{"formula": "(11-20) NaCoOTe surface", "sg": "R3m, no. 160", "case": "film 4.9 angstroms in thickness", "xc": "PBEsol", "remark": "doubtful: the cells may differ in a second way, such as a distortion that only some of them made, so their differences needn't come from the stated change", "electron affinity [eV]": 3.7}
{"formula": "InGaN2", "sg": "Pmn21", "case": "(100) surface, 10.0 Å film", "xc": "PBEsol", "electron affinity [eV]": 4.7}
{"formula": "GaSb", "case": "(110) film, about 9 Å thick, with Bi for the outermost Sb", "xc": "PBEsol+D3", "electron affinity [eV]": 3.6}
{"formula": "(0 1 0) Ga4PAs3 surface", "sg": "Cm, no. 8", "case": "film 10.1 angstroms in thickness", "xc": "HSE06@PBE", "electron affinity [eV]": 3.9}
{"formula": "Sb4Se3Te3", "case": "sheet", "xc": "LDA", "remark": "doubtful", "electron affinity [eV]": 4.3}
{"formula": "Janus PtSSe", "sg": "P3m1, no. 156", "case": "isolated sheet, layer count 2", "xc": "LDA", "remark": "doubtful", "electron affinity [eV]": 5.5}
{"formula": "In2Ga4SeS5", "case": "isolated sheet", "xc": "PBE+D3", "remark": "doubtful", "electron affinity [eV]": 3.9}
{"formula": "(1 1 0) zinc blende gallium nitride surface", "case": "film 9.5 angstroms in thickness", "xc": "PBEsol+D3(BJ)", "electron affinity [eV]": 4.2, "expt.": "GaN (P63mc): electron affinity 4.11 eV"}
{"formula": "antimony selenide", "sg": "Pnma, no. 62", "case": "isolated sheet, layer count 3", "xc": "HSE06@PBE", "electron affinity [eV]": 4.0, "expt.": "Sb2Se3 (Pnma): electron affinity 4.15 eV"}
{"formula": "(10-10) layered hexagonal aluminum nitride surface", "case": "film 14.3 angstroms in thickness", "xc": "PBEsol", "electron affinity [eV]": 2.8, "expt.": "AlN (wurtzite, P63mc): electron affinity 1.9 eV (298 K)"}
{"formula": "PbSiCS", "sg": "R3m, no. 160", "case": "isolated sheet, number of layers: 1", "xc": "PBEsol+D3", "remark": "doubtful", "electron affinity [eV]": 3.7}
{"formula": "(0 0 1) NaCl-type barium selenide surface", "case": "film 6.7 angstroms in thickness", "xc": "PBE", "electron affinity [eV]": 2.1, "expt.": "BaSe (cubic, Fm-3m): electron affinity 0.95 eV (298 K)"}